Formula  Symmetry  Case  Functional  Elastic stiffness C′_33 (x′_3 along the plane normal) [GPa]
TaN  P6̄2m  cleavage along the (0001) plane, ε phase, cleaved through an atomic plane whose atoms are split between the two halves, N-terminated on one side and Ta+N-terminated on the other  DFT (r2SCAN)  695
BaF₂  Fm3̄m  cleavage along the (100) plane, CaF2-type lattice, split-layer cleavage with F outermost on each face  DFT (r2SCAN)  94